Relaxed structures from a DFT study of the reaction O-H* + O-TaCl4* → (O)2TaCl3* + HCl (later ligand exchange; following O-H* + TaCl5 → O-TaCl4* + HCl; the grafted Ta is bonded to one O of the surface; one surface proton has also moved) on amorphous Ta2O5 with 4.7 OH per nm²

They can include metastable forms and reference structures, such as a clean host or a free molecule. Learned potentials proposed many of the starting structures, and made any amorphous part.

A slab (Cl3H10O66Ta25), relaxed in r2SCAN+rVV10 with the first 49 atoms held:
104
Lattice="11.1278 0 0 -0.443 11.4116 0 0 0 27.5" pbc="T T F"
H 3.724 9.519 6
H 2.882 7.387 6.176
O 2.842 9.295 6.318
O 2.924 6.495 6.567
H 0.595 9.244 6.573
H 1.854 0.684 7.546
O 0.745 9.534 7.479
H 6.773 5.905 7.679
O 9.882 7.999 7.74
O 7.698 6.181 7.752
O 4.599 10.292 7.785
O 2.536 0.328 8.125
O 4.84 5.154 8.054
Ta 2.679 9.712 8.248
Ta 3.183 6.081 8.387
O 7.596 0.341 8.471
O 9.711 10.951 8.577
H 5.228 4.592 8.747
O 1.61 5.16 8.701
O 10.525 2.332 8.774
O 10.202 5.142 8.752
Ta 9.133 6.652 8.841
O 3.209 7.957 8.753
Ta 5.841 0.005 9.033
O 1.934 2.64 8.963
Ta 10.502 9.309 9.037
O 4.866 1.625 9.154
Ta 9.224 1.087 9.33
Ta 0.372 3.85 9.551
O 7.918 2.576 9.663
O 1.227 9.526 9.707
Ta 3.028 1.444 9.814
O 8.508 8.423 9.819
O 3.427 10.754 9.916
O -0.254 7.551 10.128
O 3.652 5.792 10.381
O 8.093 5.994 10.474
O 5.946 4.169 10.618
O 5.814 10.594 10.649
Ta 7.89 4.029 10.814
O 9.86 3.814 10.904
O 9.649 0.663 11.041
O 5.704 8.032 10.97
O 10.435 9.963 11.014
O 1.763 1.004 11.234
O 3.557 2.826 11.165
O 1.224 3.877 11.188
Ta 7.494 7.897 11.373
O 2.809 8.551 11.393
Ta 4.329 4.609 11.55
Ta 0.814 8.466 11.543
Ta 4.37 9.507 11.581
Ta 0.226 0.01 12.223
O 1.369 6.802 12.485
O 7.673 9.381 12.512
O -0.057 2.033 12.565
O 8.002 3.545 12.594
O 3.818 11.177 12.554
Ta 1.933 2.718 12.723
O 1.041 10.012 12.673
O 10.325 8.059 12.769
O 2.925 4.624 12.941
O 5.405 5.474 12.887
Ta 10.029 3.601 13
O 9.999 5.435 12.971
O 7.737 6.819 13.001
O 4.725 8.817 13.272
O 1.619 0.86 13.74
O 9.762 11.006 13.702
O 3.497 2.328 13.783
O 0.805 3.925 13.85
Ta 1.764 5.881 14.021
Ta 3.466 0.336 14.105
Ta 9.668 6.995 14.124
O 7.425 0.225 14.169
Ta 8.195 10.181 14.206
Ta 6.544 5.893 14.324
O 9.389 3.133 14.754
O 2.959 7.095 14.765
O 0.171 6.519 14.975
O 8.711 8.463 14.957
O 2.933 10.038 14.98
O 8.364 5.648 15.154
Ta 4.229 8.619 15.159
H 3.18 3.775 15.259
O 6.318 4.228 15.267
O 5.622 7.098 15.287
O 4.856 0.833 15.387
O 5.686 9.802 15.464
O 2.761 4.57 15.646
Ta 6.563 0.289 15.941
Ta 8.03 3.689 15.93
H 3.452 5.038 16.131
O 8.04 10.709 16.194
O 7.383 1.994 16.4
H 8.068 9.997 16.853
O 4.02 8.522 17.145
O 8.633 4.258 17.606
O 5.711 11.149 17.769
H 8.792 5.144 17.942
Cl 6.861 8.434 18.327
Ta 4.783 9.646 18.394
Cl 2.832 10.941 18.506
Cl 4.577 9.1 20.615

A slab (Cl3H10O66Ta25), relaxed in r2SCAN+rVV10 with the first 49 atoms held:
104
Lattice="11.1278 0 0 -0.443 11.4116 0 0 0 27.5" pbc="T T F"
H 3.724 9.519 6
H 2.882 7.387 6.176
O 2.842 9.295 6.318
O 2.924 6.495 6.567
H 0.595 9.244 6.573
H 1.854 0.684 7.546
O 0.745 9.534 7.479
H 6.773 5.905 7.679
O 9.882 7.999 7.74
O 7.698 6.181 7.752
O 4.599 10.292 7.785
O 2.536 0.328 8.125
O 4.84 5.154 8.054
Ta 2.679 9.712 8.248
Ta 3.183 6.081 8.387
O 7.596 0.341 8.471
O 9.711 10.951 8.577
H 5.228 4.592 8.747
O 1.61 5.16 8.701
O 10.525 2.332 8.774
O 10.202 5.142 8.752
Ta 9.133 6.652 8.841
O 3.209 7.957 8.753
Ta 5.841 0.005 9.033
O 1.934 2.64 8.963
Ta 10.502 9.309 9.037
O 4.866 1.625 9.154
Ta 9.224 1.087 9.33
Ta 0.372 3.85 9.551
O 7.918 2.576 9.663
O 1.227 9.526 9.707
Ta 3.028 1.444 9.814
O 8.508 8.423 9.819
O 3.427 10.754 9.916
O -0.254 7.551 10.128
O 3.652 5.792 10.381
O 8.093 5.994 10.474
O 5.946 4.169 10.618
O 5.814 10.594 10.649
Ta 7.89 4.029 10.814
O 9.86 3.814 10.904
O 9.649 0.663 11.041
O 5.704 8.032 10.97
O 10.435 9.963 11.014
O 1.763 1.004 11.234
O 3.557 2.826 11.165
O 1.224 3.877 11.188
Ta 7.494 7.897 11.373
O 2.809 8.551 11.393
Ta 4.324 4.601 11.538
Ta 0.811 8.472 11.54
Ta 4.377 9.522 11.598
Ta 0.224 0.017 12.219
O 1.343 6.779 12.456
O 7.73 9.38 12.472
O 3.796 11.228 12.513
O -0.057 2.049 12.571
O 7.995 3.526 12.596
Ta 1.931 2.725 12.723
O 1.017 10.007 12.689
O 5.412 5.464 12.848
O 10.322 8.052 12.78
O 2.923 4.627 12.941
Ta 10.003 3.591 13.026
O 9.983 5.424 12.984
O 7.736 6.819 12.999
O 4.79 8.98 13.332
O 1.63 0.875 13.735
O 9.714 11.085 13.67
O 3.51 2.346 13.79
O 0.803 3.931 13.856
Ta 1.72 5.862 13.992
Ta 3.491 0.374 14.089
Ta 9.645 6.994 14.127
Ta 8.194 10.175 14.196
O 6.732 11.356 14.156
Ta 6.519 5.89 14.295
O 2.901 7.135 14.709
O 9.379 3.168 14.793
O 0.153 6.513 14.967
O 8.684 8.476 14.953
O 2.896 10.062 14.952
O 6.283 4.228 15.246
O 8.331 5.658 15.154
O 5.518 7.086 15.158
Ta 4.099 8.596 15.168
H 3.219 3.857 15.301
O 4.856 0.769 15.423
O 2.759 4.641 15.656
O 5.77 9.557 15.844
Ta 7.979 3.733 15.945
Ta 6.575 0.271 16.025
O 8.135 10.904 16.103
H 3.398 5.124 16.198
O 7.33 1.999 16.345
H 8.352 10.347 16.886
O 3.931 8.495 17.084
O 8.469 4.31 17.644
O 5.786 11.037 17.773
Ta 5.573 9.086 17.881
H 8.138 5.085 18.123
Cl 5.964 6.685 18.149
Cl 7.948 9.047 18.363
Cl 4.656 9.383 19.952

A slab (Cl3H10O66Ta25), relaxed in r2SCAN+rVV10 with the first 49 atoms held:
104
Lattice="11.1278 0 0 -0.443 11.4116 0 0 0 27.5" pbc="T T F"
H 3.724 9.519 6
H 2.882 7.387 6.176
O 2.842 9.295 6.318
O 2.924 6.495 6.567
H 0.595 9.244 6.573
H 1.854 0.684 7.546
O 0.745 9.534 7.479
H 6.773 5.905 7.679
O 9.882 7.999 7.74
O 7.698 6.181 7.752
O 4.599 10.292 7.785
O 2.536 0.328 8.125
O 4.84 5.154 8.054
Ta 2.679 9.712 8.248
Ta 3.183 6.081 8.387
O 7.596 0.341 8.471
O 9.711 10.951 8.577
H 5.228 4.592 8.747
O 1.61 5.16 8.701
O 10.525 2.332 8.774
O 10.202 5.142 8.752
Ta 9.133 6.652 8.841
O 3.209 7.957 8.753
Ta 5.841 0.005 9.033
O 1.934 2.64 8.963
Ta 10.502 9.309 9.037
O 4.866 1.625 9.154
Ta 9.224 1.087 9.33
Ta 0.372 3.85 9.551
O 7.918 2.576 9.663
O 1.227 9.526 9.707
Ta 3.028 1.444 9.814
O 8.508 8.423 9.819
O 3.427 10.754 9.916
O -0.254 7.551 10.128
O 3.652 5.792 10.381
O 8.093 5.994 10.474
O 5.946 4.169 10.618
O 5.814 10.594 10.649
Ta 7.89 4.029 10.814
O 9.86 3.814 10.904
O 9.649 0.663 11.041
O 5.704 8.032 10.97
O 10.435 9.963 11.014
O 1.763 1.004 11.234
O 3.557 2.826 11.165
O 1.224 3.877 11.188
Ta 7.494 7.897 11.373
O 2.809 8.551 11.393
Ta 4.329 4.607 11.546
Ta 0.814 8.471 11.535
Ta 4.376 9.521 11.614
Ta 0.226 0.014 12.223
O 1.333 6.772 12.435
O 7.724 9.381 12.485
O 3.799 11.217 12.536
O -0.061 2.037 12.559
O 7.999 3.53 12.594
Ta 1.937 2.704 12.714
O 1.02 10.007 12.684
O 10.322 8.066 12.769
O 2.921 4.615 12.934
O 5.397 5.475 12.885
Ta 10.018 3.591 13.002
O 10.002 5.43 12.965
O 7.739 6.813 12.99
O 4.784 8.948 13.339
O 1.621 0.868 13.733
O 9.737 11.089 13.707
O 3.49 2.34 13.786
O 0.796 3.913 13.844
Ta 1.7 5.834 13.964
Ta 3.478 0.352 14.113
Ta 9.665 6.99 14.111
Ta 8.218 10.162 14.19
O 6.787 11.379 14.183
Ta 6.524 5.93 14.314
O 2.923 7.054 14.675
O 9.39 3.178 14.768
O 8.693 8.456 14.942
O 2.844 10.025 14.925
O 0.157 6.517 14.97
O 8.353 5.669 15.143
O 5.623 7.198 15.197
Ta 4.058 8.562 15.179
H 3.128 3.807 15.325
O 6.294 4.292 15.311
O 4.847 0.835 15.397
O 2.664 4.594 15.668
Ta 8.018 3.754 15.935
O 5.374 9.809 15.944
Ta 6.552 0.309 16.026
H 3.296 5.081 16.21
O 7.985 10.67 16.171
O 7.386 2.021 16.312
H 8.045 9.98 16.857
O 3.853 8.253 17.078
O 8.592 4.283 17.628
O 5.847 11.253 17.86
Cl 6.947 8.31 18.049
Ta 4.873 9.581 18.024
H 8.551 5.114 18.109
Cl 2.919 10.892 18.108
Cl 4.681 9.051 20.252

A slab (Cl3H10O66Ta25), relaxed in r2SCAN+rVV10 with the first 49 atoms held:
104
Lattice="11.1278 0 0 -0.443 11.4116 0 0 0 27.5" pbc="T T F"
H 3.724 9.519 6
H 2.882 7.387 6.176
O 2.842 9.295 6.318
O 2.924 6.495 6.567
H 0.595 9.244 6.573
H 1.854 0.684 7.546
O 0.745 9.534 7.479
H 6.773 5.905 7.679
O 9.882 7.999 7.74
O 7.698 6.181 7.752
O 4.599 10.292 7.785
O 2.536 0.328 8.125
O 4.84 5.154 8.054
Ta 2.679 9.712 8.248
Ta 3.183 6.081 8.387
O 7.596 0.341 8.471
O 9.711 10.951 8.577
H 5.228 4.592 8.747
O 1.61 5.16 8.701
O 10.525 2.332 8.774
O 10.202 5.142 8.752
Ta 9.133 6.652 8.841
O 3.209 7.957 8.753
Ta 5.841 0.005 9.033
O 1.934 2.64 8.963
Ta 10.502 9.309 9.037
O 4.866 1.625 9.154
Ta 9.224 1.087 9.33
Ta 0.372 3.85 9.551
O 7.918 2.576 9.663
O 1.227 9.526 9.707
Ta 3.028 1.444 9.814
O 8.508 8.423 9.819
O 3.427 10.754 9.916
O -0.254 7.551 10.128
O 3.652 5.792 10.381
O 8.093 5.994 10.474
O 5.946 4.169 10.618
O 5.814 10.594 10.649
Ta 7.89 4.029 10.814
O 9.86 3.814 10.904
O 9.649 0.663 11.041
O 5.704 8.032 10.97
O 10.435 9.963 11.014
O 1.763 1.004 11.234
O 3.557 2.826 11.165
O 1.224 3.877 11.188
Ta 7.494 7.897 11.373
O 2.809 8.551 11.393
Ta 4.329 4.607 11.546
Ta 0.814 8.471 11.534
Ta 4.376 9.521 11.614
Ta 0.227 0.014 12.223
O 1.333 6.772 12.436
O 7.724 9.381 12.484
O 3.798 11.217 12.536
O -0.062 2.037 12.559
O 7.999 3.529 12.593
Ta 1.936 2.705 12.714
O 1.02 10.007 12.684
O 10.322 8.066 12.769
O 2.92 4.615 12.934
O 5.397 5.475 12.885
Ta 10.017 3.591 13.002
O 10.002 5.43 12.965
O 7.739 6.813 12.99
O 4.783 8.949 13.339
O 1.62 0.867 13.732
O 9.737 11.089 13.707
O 3.488 2.34 13.788
O 0.796 3.913 13.844
Ta 1.7 5.834 13.965
Ta 3.477 0.352 14.112
Ta 9.664 6.99 14.111
Ta 8.218 10.162 14.189
O 6.787 11.379 14.182
Ta 6.524 5.93 14.315
O 2.923 7.053 14.676
O 9.389 3.179 14.769
O 8.693 8.456 14.942
O 2.844 10.025 14.925
O 0.157 6.516 14.97
O 8.353 5.669 15.143
O 5.622 7.198 15.198
Ta 4.058 8.561 15.179
H 3.127 3.803 15.321
O 6.294 4.293 15.311
O 4.847 0.835 15.396
O 2.665 4.591 15.665
Ta 8.018 3.754 15.936
O 5.374 9.81 15.946
Ta 6.552 0.309 16.025
H 3.3 5.076 16.207
O 7.984 10.671 16.171
O 7.386 2.021 16.311
H 8.045 9.98 16.857
O 3.851 8.255 17.078
O 8.593 4.281 17.628
O 5.846 11.255 17.86
Cl 6.947 8.313 18.05
Ta 4.873 9.583 18.024
H 8.556 5.111 18.112
Cl 2.919 10.894 18.111
Cl 4.683 9.052 20.252
